DFT results

r²SCAN on r²SCAN+rVV10 geometries predicts that a Pca2_1 Hf0.5Zr0.5O2 (111) slab in vacuum (5 cation layers) (polar c axis, alternating Hf/Zr planes, F⁻ and H⁺ added to the positive and negative faces respectively, 1 of each per 45 Å² surface cell) (remark: not checked against measurements) has a surface energy γ (mean of both faces, relative to the crystal and free HF at 0 K) of 0.92 J m⁻², an E_form from bulk monoclinic P21/c and free molecular HF at 0 K of 315.4 meV per cation, a parent bulk phase energy with the monoclinic (P21/c) bulk set to zero of 54.6 meV per cation and a HF adsorption energy per pair of charges placed on the faces, relative to the clean slab (negative if exothermic) of -2.793 eV.

transition-state theory on optB88-vdW//r²SCAN+rVV10 gives dimethylbis(methylcyclopentadienyl)hafnium adsorbed on a full inhibitor layer of (dimethylamino)trimethylsilane (bound by SiMe3(NMe2) + H* → SiC3H9* + C2H7N; 2.5 per nm²), less one molecule per cell, on amorphous HfO2 surface with an OH density of 6.7 nm⁻² (cell footprint 1.19 nm²) (remark: not checked against measurements; one patch of a glass that a learned potential made; with estimated vibrations) a molecular desorption activation energy from the local Arrhenius slope at 250 °C of 1.21 eV, a 150 °C rate constant for desorption as the intact molecule, as log10(k/s⁻¹) of 3.9, a 250 °C rate constant for desorption as the intact molecule, as log10(k/s⁻¹) of 6.7 and a 350 °C rate constant for desorption as the intact molecule, as log10(k/s⁻¹) of 8.6.

r2SCAN gives a Zn atom (bonded to 4 O; 3.80 Å from the defect) at an O vacancy (charge +2; the missing O was bonded to 2 In and 2 Zn; nearest metals Zn at 2.1 Å, In at 2.3 Å, In at 2.5 Å, Zn at 3.0 Å and Zn at 3.1 Å) in amorphous InZnO_x (In/Zn = 1/1) (remark: not checked against measurements; a learned potential made the glass; without the cell's charged background, about 0.2 eV higher per unit of positive charge; with the core hole its sign may differ) an initial-state Zn 1s core-level binding energy shift relative to the Zn average in the defect-free film of -0.35 eV and a Zn 1s binding energy shift in the initial-state approximation, relative to the same atom without the defect of -0.10 eV.

r²SCAN-D4//ωB97X-D3(BJ) predicts that the gas-phase dissociative ionization e⁻ + GaMe2(NEt2) → GaMe2⁺ + NEt2 + 2 e⁻ (remark: not checked against measurements) has a thermodynamic threshold energy at 0 K of 9.14 eV.

rev-vdW-DF2 predicts that gaseous Al(hfac)3 (from the crystal with space group P21/c, 4 formula units per primitive cell, hypothetical packing copied from the Cr analogue) has a dipole moment of 0.22 D, a lowest harmonic vibrational frequency of 2 cm-1 and an average Al–O bond length of 1.891 Å.

rev-vdW-DF2 gives Al(N(CH3)2)(acac)* → Al(N(CH3)2)* + acac* on Al/Co-terminated CoAl(110) (acac: acetylacetonate) (remark: this method puts whole depositions too far uphill) a reaction energy with each species adsorbed separately of 0.62 eV.

r²SCAN+rVV10//rev-vdW-DF2 predicts that the reaction Me-amd* → CH3NC(CH3)NCH2* + H* on Al/Sc-terminated Al3Sc(111) (Me-amd: N,N'-dimethylacetamidinate) (remark: not checked against measurements) has a reaction energy with each species adsorbed separately of -0.15 eV.

r²SCAN+rVV10 predicts that monoclinic (P21/c) ZrO2 with Mg on 3.12% of the cation sites and Ta on 6.25% of the cation sites (stress-free, one quasi-random Zr29Ta2MgO64 cell) has an average clamped static dielectric constant of 20.2, a lowest principal static dielectric constant at constant strain of 16.4, an intermediate principal static dielectric constant (strain-clamped) of 21.2 and a largest principal low-frequency dielectric constant, clamped (fixed strain) of 22.9.

r²SCAN+rVV10 gives t-phase ZrO2 (P42/nmc) doped with 6.25% Ta (cation-site basis) and 3.12% N (anion-site basis) (0 GPa, Zr30Ta2O62N2 quasirandom supercell, single configuration) an average Born effective charge of Ta of 5.94 e, an average Born effective charge of Zr of 5.46 e, an average Born effective charge of O of -2.73 e and an average Born effective charge of N of -3.20 e.

ωB97M-V/SMD//B3LYP-D4 gives Ge–O hydrolysis (cluster: GeCl2(OH)-OGeH3, model for: GeO2, reagent and solvent: water) (associative pathway in pure water, 3 extra explicit H2O) (remark: this method missed its lab check) a gas-phase electronic energy term in the Gibbs free energy barrier ΔG‡ at 25 °C of -27.4 kJ/mol, an implicit solvation contribution to the free energy barrier at 25 °C of 5.8 kJ/mol, a ΔZPE‡ at 25 °C of 6.4 kJ/mol, a thermal enthalpy correction to ΔG‡ (excluding ZPE) at 25 °C of -0.9 kJ/mol and a -TΔS term in the Gibbs free energy barrier at 25 °C of 45.5 kJ/mol.

PBE0-D3(BJ)//ωB97X-D3(BJ) gives gaseous As(vinyl)2 (name: divinylarsenic) (remark: not checked against measurements) a vertical ionization potential of 7.44 eV, an adiabatic IP of 7.41 eV, an EA_v of 1.15 eV, an AEA of 1.28 eV and a vertical detachment energy of the anion of 1.29 eV.

r²SCAN on HSE06 geometries gives a V_C-Al_Si pair in 4H-SiC in P63mc (4H polytype, charge -2, spin 1/2, on the hexagonal site of Si and the quasi-cubic site of C, about Cs symmetry, nucleus: C with 3 Si at 1.84 to 1.86 Å and 1 Al at 2.05 Å, 3.57 Å from the atom with the most spin, mean of 2 alike) a spin density integrated over the atom's Voronoi cell of 0.017 electrons.

r²SCAN+rVV10 predicts that the reaction O-H* + SiH2(NEt2)2 → O-SiH2(NEt2)* + HNEt2 (first ligand exchange) on m-ZrO2(-111) surface hydroxylated with 4.5 bridge-bonded OH per nm² (cell cross-section 1.33 nm² parallel to the surface) (remark: this method missed its lab check on barriers; a higher saddle may lie on the way; the by-product is still bonded) has a reverse activation barrier measured from the adsorbed final state of 0.02 eV.

RPBE//rev-vdW-DF2 gives CH3C(CH2)(O)C(CH2)CH2(ads) → CH3C(CH2)(O)C(CH)CH2(ads) + H(ads) on the Ru(10-11) surface a forward activation barrier from the adsorbed reactant of 0.54 eV.

RPBE//rev-vdW-DF2 gives tetragonal WSi2 in I4/mmm (remark: not checked against measurements) a free energy of formation at 200 °C from harmonic phonons of -0.299 eV per atom, a free energy of formation at 300 °C from harmonic phonons of -0.298 eV per atom and a free energy of formation at 400 °C from harmonic phonons of -0.296 eV per atom.

ωB97M-V//r²SCAN+rVV10 predicts that the reaction Al* + 3 F* + SiI4(g) → Al vacancy + AlF2I(g) + SiFI3(g) at a top Al atom (originally bonded to 5 F) on fivefold-coordinated site on the α-AlF3 (01-12) surface (simulation cell with a 1.92 nm² cross-section parallel to the surface) (remark: r2SCAN+rVV10 missed its lab check on which materials etch) has an overall reaction energy per removed atom of 5.21 eV.

rev-vdW-DF2//r²SCAN+rVV10 predicts that a full inhibitor layer of pinacolborane (bound by HBpin + H* → BC6H12O2* + H2) on amorphous SiO2 surface with an OH density of 4.1 nm⁻² (1.45 nm² supercell, coverage of 2.8 molecules/nm²) (remark: r2SCAN+rVV10 missed its lab check on layers' densities and losses; one patch of a glass that a learned potential made; sensitive to the site; the slab has a lower form; this layer may not form) has a mean reaction energy, ΔE_rxn, per molecule of -1.24 eV and a ΔE for re-adding the most weakly bound molecule to the layer of -0.86 eV.

HSE06 on r²SCAN geometries predicts that an O atom (bonded to 2 Ga and 1 Zn; 2.69 Å from the defect) at an O vacancy (charge +2; the missing O was bonded to 1 In and 2 Ga; nearest metals Ga at 1.7 Å, Ga at 2.1 Å, In at 2.8 Å, Zn at 3.0 Å and Ga at 3.4 Å) in amorphous In-Ga-Zn oxide (In:Ga:Zn = 1:4:1) (remark: such values missed their lab check; a learned potential made the glass) has a C_Q(¹⁷O) of 5.13 MHz.

transition-state theory on PBE0-D3(BJ)//ωB97M-V predicts that the gas-phase reaction AsH2Br → AsH + HBr (remark: not checked against measurements; the products need a change of spin) has a log10 of the high-pressure-limit unimolecular rate constant k∞ in s⁻¹ at 200 °C of -10.4, a log10 of the high-pressure-limit unimolecular rate constant k∞ in s⁻¹ at 300 °C of -6.1 and a log10 of the high-pressure-limit unimolecular rate constant k∞ in s⁻¹ at 400 °C of -3.0.

HSE06 gives the Cl_O defect in a-In-Ga-Zn-O with a cation ratio of In:Ga:Zn = 3:1:1 (mean over sites, Fermi level at the conduction band minimum, against ½Cl2 and ½O2) (remark: a learned potential made the glass; not checked against measurements; the sites that gave a value needn't be typical; some sites trap no further electrons; some of its traps are shallow in r2SCAN, and may ionise in a larger cell) an energy required to form the defect in charge state -1 of 3.30 eV.

r²SCAN-D4/SMD//B3LYP-D4 with no outer waters gives the aqueous conversion of [Ga(C2H2O2S)(H2O)4]⁺ (octahedral, singlet, ligand bound by 1 carboxyl O and 1 thiol S) to [Ga(C2H2O2S)(H2O)3]⁺ (trigonal bipyramidal, singlet, ligand bound by 1 carboxyl O and 1 thiol S) (balanced by liquid water; ligand, in any protonation state: thioglycolate) (remark: not checked against measurements) a Gibbs energy change under standard-state conditions at 25 °C of 8.4 kJ/mol.

LAK on r²SCAN geometries predicts that the 96 O atoms in reduced-density amorphous InGaZnO4 (ρ = 5.24 g cm⁻³) (defect-free, melt-quenched sample 1) (remark: such values missed their lab check; a learned potential made the glass) has an average magnitude of the ¹⁷O quadrupole coupling constant C_Q over all O atoms of 3.83 MHz, a magnitude of the ¹⁷O quadrupole coupling constant C_Q averaged over the 67 atoms with 3 metal nearest neighbors of 4.40 MHz and a magnitude of the ¹⁷O quadrupole coupling constant C_Q averaged over the 29 atoms with 4 metal nearest neighbors of 2.51 MHz.

ωB97M-V/SMD//B3LYP-D4 predicts that the second transition state in the aqueous cleavage of the Zn-O bond of Zn(OH)(H2O)2-OZn(OH)(H2O)2 (a cluster model of an oxide of In, Ga, Zn or Sn, such as IGZO or ITO) by H3PO4 (3 further explicit waters, etchant at 1 mol/L, a path on which the metal first binds the new group; at this point: Zn-O breaks) has an IAO partial charge of the central Zn of 1.56 e and an IAO partial charge of the leaving oxygen atom of -1.08 e.

r²SCAN on r²SCAN+rVV10 geometries gives an N atom (in C6H20N3Sn, which has no bond to the surface; bonded to H, 2 C and Sn; donating an H bond to O; one of 2 alike) of reacted Sn(NMe2)4 (split into C6H20N3Sn (with H2 from the slab, with no bond to the surface) and C2H7N (with H from the slab, with no bond to the surface)) on TiN(111) with a mixed O/OH termination (O:OH = 2:1) filling all sites of the next N layer (coverage 1.08 × 10¹⁴ cm⁻²) (remark: an idealized termination; other products may be lower) an atoms-in-molecules (AIM) charge on N in the ground state of -1.20 e and an initial-state N 1s CLS range over like atoms (max − min) of 0.15 eV.

RPBE on r²SCAN+rVV10 geometries predicts that an orthorhombic (Pca2_1) Hf0.5Zr0.5O2(111) ferroelectric capacitor with Ru(0001) electrodes at zero bias (6 cation planes thick, ordered alloy, hcp Ru strained to fit the film, abrupt single-domain model, polarization counted from cubic fluorite, with Y in place of all the outermost cations and 1/2 O removed for each outermost cation at its top interface, polarized away from the top interface) (remark: the same calculation in HSE06 missed its lab check) has an E_C − E_F at the interface that the polarisation points away from of 2.30 eV, an electron Schottky barrier height with polarization pointing toward the interface of 1.78 eV, a Schottky barrier for holes Φ_Bp (P away from the contact) of 1.82 eV and a hole Schottky barrier height with polarization pointing toward the interface of 2.34 eV.

r²SCAN+rVV10 predicts that TiO2:Al (rutile, 2 Al_Ti + 1 V_O in 16 f.u.) ((001) film, biaxial strain ε = +2%, minimum-energy configuration among those sampled, Cm space group) (remark: not checked against measurements; the rutile cell can't hold a distortion that may lower it) has an energy cost of straining the stress-free cell of 24.9 meV per formula unit and a mean in-plane stress σ_∥ (tension positive) of 6.1 GPa.

r²SCAN+rVV10 predicts that a free-standing (110) film of 4 cation layers cut from rutile (P42/mnm) TiO2 (2×1 cell, with 2 HCl taken up on each face per 38 Å² cell) (remark: not checked against measurements) has an interlayer relaxation between cation layers 1 and 2 relative to the bulk (numbered from the surface, averaged over both faces) of -0.2 % and an interlayer relaxation between cation layers 2 and 3 relative to the bulk (numbered from the surface, averaged over both faces) of 1.0 %.

ωB97M-V//ωB97X-D3(BJ) gives gaseous Zr(MeCp)Me (name: methyl(methylcyclopentadienyl)zirconium) (remark: not checked against measurements; a ground state's spin is unsure) an AEA of 0.34 eV and a vertical detachment energy of the anion of 0.38 eV.

PBEsol gives sigma-5 (210)[001] symmetric tilt grain boundary in fcc Cu with P impurity (solute coverage of one atom per 0.86 nm²) (remark: only its sign in r2SCAN was checked against measurements) a change in Griffith work of interfacial separation per solute atom (Rice-Wang, negative if embrittling), solute kept at the site where cleavage finds it of -0.50 eV.

PBE0-D3(BJ) predicts that the gas-phase reaction Fe(PF3)4 → Fe(PF3)3 + PF3 has a Fe-P internuclear distance to the outgoing ligand in the undissociated reactant of 2.146 Å, a total bond order to the leaving ligand (Wiberg-Mayer analysis) of 0.64, a relaxed force constant of the cleaved bond, before cleavage of 169 N/m, a q_Bader(leaving ligand) in the reactant of -0.04 e and a bond snapping energy (electronic, unrelaxed fragments) of 159 kJ/mol.

scalar-relativistic MP2 predicts that a neutral Cu atom interacting with a neutral W atom in vacuum (lowest potential curve found, separated-atom asymptote set to zero) (remark: not checked against measurements; lacks spin-orbit coupling, which matters here) has an interaction energy at a separation of 1.1 Å of 87.71 eV, an interaction energy at a separation of 1.2 Å of 53.25 eV, an interaction energy at a separation of 1.3 Å of 32.36 eV, an interaction energy at a separation of 1.4 Å of 19.68 eV, an interaction energy at a separation of 1.5 Å of 11.82 eV and an interaction energy at a separation of 1.6 Å of 6.784 eV.

LAK on r²SCAN geometries predicts that an In atom (bonded to 6 O; 3.14 Å from the defect) at interstitial H (charge -1; as H on metal; nearest metals Ga at 1.9 Å, In at 2.0 Å, Zn at 2.5 Å, In at 3.0 Å and In at 3.1 Å) in amorphous phase of In-Ga-Zn-O with 2:1:1 cation stoichiometry (remark: such values missed their lab check, which had only other elements; a learned potential made the glass; usually not the lowest form at this charge) has a ¹¹⁵In nuclear quadrupole coupling constant (C_Q) of -102 MHz.